| compound | case | method | remark | forward barrier from the adsorbed state [eV] | barrier height measured from the separated reactants [eV] | reverse barrier from the adsorbed products [eV] | overall barrier Eb (biggest climb from any state to a downstream state, up to and including desorption) [eV] |
|---|---|---|---|---|---|---|---|
| α-cristobalite SiO2(101) with 4.9 single silanols per nm² | reaction O-H* + BMe3 → O-BMe2* + CH4 (first ligand exchange), 1.63 nm² cell | r2SCAN+rVV10 | this method missed its lab check on barriers | 0.94 | 0.54 | 2.23 | 0.94 |